* CaNiGeSi2 (#107): HSE06 minimum optical phonon frequency ω_min at the Γ point (imaginary modes negative) 107.2 cm^-1
* NbMoCuAl3 (#160): PET-OMAD-S (machine-learned potential) minimum optical phonon frequency ω_min at the Γ point (imaginary modes negative) 102.1 cm^-1
* Y2Ru3Pt (#166): SevenNet-0 (machine-learned potential) minimum optical phonon frequency ω_min at the Γ point (imaginary modes negative) 56.61 cm^-1
* NbRuIrCo (#47), under 6 GPa pressure: HSE06 minimum optical phonon frequency ω_min at the Γ point (imaginary modes negative) 158.8 cm^-1
* MgCd2Zn2Se5 (#44): MACE-MPA-0+D3(BJ) (machine-learned potential) minimum optical phonon frequency ω_min at the Γ point (imaginary modes negative) 28.76 cm^-1
* In2Ga2P3As (P3m1): PBEsol minimum optical phonon frequency ω_min at the Γ point (imaginary modes negative) 44.22 cm^-1
* RhCu2In (#123): PBEsol minimum optical phonon frequency ω_min at the Γ point (imaginary modes negative) 125.9 cm^-1, basal-plane ρ_e-ph at room temperature 7.483 μΩ-cm, phonon resistivity ρ_ph parallel to c at room temperature 14.76 μΩ-cm, electron-phonon coupling constant λ 0.173, electron MFP at room temperature 19.19 nm
* Ti2CoSi (F-43m), on the lattice of Ti2CoGa: LDA minimum optical phonon frequency ω_min at the Γ point (imaginary modes negative) 187.4 cm^-1
* L21 MnPd2In, ε_biax = +1.5% in the (001) plane: r²SCAN minimum optical phonon frequency ω_min at the Γ point (imaginary modes negative) 107.5 cm^-1
* CuZn2AlS4 (#121): r2SCAN+D3(BJ) minimum optical phonon frequency ω_min at the Γ point (imaginary modes negative) 86.51 cm^-1, mean clamped-ion dielectric constant 5.732, long-wavelength refractive index n_∞ averaged over polarisation directions 2.394
* ZnHg3S2Te2 (#160): Stillinger-Weber (force field) minimum optical phonon frequency ω_min at the Γ point (imaginary modes negative) 32.26 cm^-1
* CdBe2S2Se (#44), +1.6% axial strain along [100] at fixed cross-section: r²SCAN minimum optical phonon frequency ω_min at the Γ point (imaginary modes negative) 87.55 cm^-1, mean clamped-ion dielectric constant 5.535, long-wavelength refractive index n_∞ averaged over polarisation directions 2.353
* Pb5Si2C (#35): r²SCAN minimum optical phonon frequency ω_min at the Γ point (imaginary modes negative) 15.56 cm^-1
* In5Zn (#65): MACE-MPA-0 (machine-learned potential) (remark: doubtful: it relaxed to a cell whose proportions differ from the given one's by over 8%) minimum optical phonon frequency ω_min at the Γ point (imaginary modes negative) 31.05 cm^-1
* MgInAlSe4 (#82), ε_biax = +1% in the (110) plane: PBEsol minimum optical phonon frequency ω_min at the Γ point (imaginary modes negative) 66.25 cm^-1, mean clamped-ion dielectric constant 6.190, long-wavelength refractive index n_∞ averaged over polarisation directions 2.488
* In3AlSbAs3 (#25), fixed In3AlSbP3 cell: HSE06 minimum optical phonon frequency ω_min at the Γ point (imaginary modes negative) 46.74 cm^-1